First-principles data

Ge2O6Zr (C2/c, monoclinic), Bi-for-Zr substitution (BiZr), sublattice concentration 1/4 by DFT-PBEsol -> net spin magnetisation per cell 1 μ_B, highest spin moment of any atom 0.169 μ_B
CrRu2Zn (P4/mmm), Mg substituting for Zn, 12.5% Mg by AM05 (remark: doubtful) -> net spin magnetisation per cell 0.035 μ_B
Al2CaO4 (P21/m, monoclinic), K-for-Ca substitution (KCa), sublattice concentration 1/4 by DFT-PBEsol (remark: doubtful: the moment doesn't fit the electron count, so bands are partly filled on this k-mesh) -> net spin magnetisation per cell 0.798 μ_B, highest spin moment of any atom 0.082 μ_B
K2O4Rb2Rh (C2/m, monoclinic), Fe-for-Rh substitution (FeRh), sublattice concentration 1/4 by DFT (r2SCAN) -> net spin magnetisation per cell 13 μ_B, highest spin moment of any atom 2.957 μ_B
TiPtSTe3 (P3m1), N substituting for S, 1 in 4 by HSE06+D3(BJ) -> net spin magnetisation per cell 0.000 μ_B, highest spin moment of any atom 0.000 μ_B
ordered Sc0.4Ga0.2Al0.4N (R3m, rhombohedral), Hg-for-Al substitution (HgAl) (site 2 of 2), sublattice concentration 1/8 by DFT-PBEsol (remark: doubtful) -> net spin magnetisation per cell 0.375 μ_B, highest spin moment of any atom 0.058 μ_B
BaF6Si (Fm-3m, cubic), neutral Ba monovacancy (VBa), 32-site supercell by r2SCAN+D3(BJ) -> net spin magnetisation per cell 2 μ_B, highest spin moment of any atom 0.197 μ_B
Ba3MoO9Y2 (P-3m1, trigonal), neutral O monovacancy (VO) (6-fold site), 30-site supercell by TM -> net spin magnetisation per cell 1.924 μ_B, highest spin moment of any atom 0.536 μ_B
SbTeU (P4/nmm, tetragonal), neutral U monovacancy (VU), 24-site supercell by DFT-PBEsol (remark: doubtful) -> net spin magnetisation per cell 15.11 μ_B
ordered Mg0.25Cd0.25Hg0.5S (I-42m, tetragonal), Tl-for-Cd substitution (TlCd), sublattice concentration 1/8 by GAM (remark: doubtful: the moment doesn't fit the electron count, so bands are partly filled on this k-mesh) -> net spin magnetisation per cell 0.750 μ_B, highest spin moment of any atom 0.168 μ_B
Mo3SeTe7V (P3m1, trigonal), As-for-Te substitution (As_{Te}) (site 6 of 7), sublattice concentration 1/21 by DFT (LDA) (remark: doubtful: the moment doesn't fit the electron count, so bands are partly filled on this k-mesh) -> net spin magnetisation per cell 2.828 μ_B, highest spin moment of any atom 0.959 μ_B
Cd2MgSSe2 (Imm2, orthorhombic), Bi-for-Se substitution (BiSe), sublattice concentration 1/10 by DFT (LDA) -> net spin magnetisation per cell 0.996 μ_B, highest spin moment of any atom 0.529 μ_B
Cd6S5Se (C222), neutral Cd vacancy (next to 4 S), 24-atom cell by DFT (LDA) (remark: doubtful: the moment doesn't fit the electron count, so bands are partly filled on this k-mesh) -> net spin magnetisation per cell 0.609 μ_B, highest spin moment of any atom 0.115 μ_B
AgAlSSe (I212121), Hg substituting for Al, 1 in 8 by r2SCAN+rVV10 (remark: doubtful: the moment doesn't fit the electron count, so bands are partly filled on this k-mesh) -> net spin magnetisation per cell 0.843 μ_B, highest spin moment of any atom 0.101 μ_B
O8V2Zn3 (Cmce, orthorhombic), Hf-for-vanadium substitution (Hf_{V}), sublattice concentration 1/4 by DFT-PBEsol (remark: doubtful) -> net spin magnetisation per cell 0.491 μ_B, highest spin moment of any atom 0.064 μ_B
Cr2O8TaZr (Cmmm, orthorhombic), F-for-O substitution (FO) (next to 2 Cr and 1 Ta), sublattice concentration 1/16 by hybrid DFT (HSE06) -> net spin magnetisation per cell 11 μ_B, highest spin moment of any atom 2.803 μ_B